At the DFT (r2SCAN) level, P$_\text{Si}$ in alpha-silicon nitride (Wyckoff position 6c, coordinated by 4 N at an average distance of 1.73 Å) (remark: this charge state isn't settled) shows a nearest-neighbour P–N distance, charge state -3 of 1.72 Å, an off-centre displacement of the P atom at charge -3 of 0.89 Å, a nearest-neighbour P–N distance, charge state -5 of 1.90 Å and an off-centre displacement of the P atom at charge -5 of 0.95 Å.

At the hybrid DFT (HSE06) level, P$_\text{i}$ in scandium aluminum nitride ScAl$_{7}$N$_{8}$ (space group Cm, no. 8) (ordered alloy) (remark: this charge state isn't settled) shows a nearest-neighbour P–N distance, charge state +3 of 1.67 Å, a nearest-neighbour P–N distance, charge state 0 of 1.65 Å and a nearest-neighbour P–N distance, charge state -1 of 1.66 Å.